Simulation summary

PBEsol on HSE06 geometries run on wurtzite gallium nitride, Al dopant on a Ga site complexed with a Li dopant on a Ga site, charge 0, spin 1, about C1 symmetry, nucleus: Ga with 4 N at 1.93 to 1.95 Å, 1.95 Å from the atom with the most spin, the higher in isotropic coupling's size of 2 such finished: quadrupole coupling eQVzz/h of ⁶⁹Ga = 9.63 MHz, net spin on the atom (in its Voronoi cell) = -0.001 electrons